Computed values

Task: estimate the SCAN result for MoHfN2 (P-3m1, trigonal) (+2.25% uniaxial strain parallel to [1-100]) (remark: doubtful).
Answer: mean magnitude of the group velocity on the Fermi surface 3.399 10⁵ m/s